{"compound": "Al2Ti2O7", "space_group": "No. 15", "system": "at a pressure of 12 GPa", "method": "r²SCAN", "electron effective mass [m0]": 1.99}
{"compound": "HgZn3S2Se2", "space_group": "No. 25", "method": "LDA", "electron effective mass [m0]": 0.09}